First-principles data

Pb3SnS4 in C2/m, #12 by r2SCAN -> cell parameter a 7.270 Å, unit cell dimension b 4.197 Å, unit-cell edge length c 13.92 Å, density ρ 6.897 g/cm^3, average distance from each atom to its closest neighbor 2.959 Å, average distance from S to its 6 nearest neighbors 2.968 Å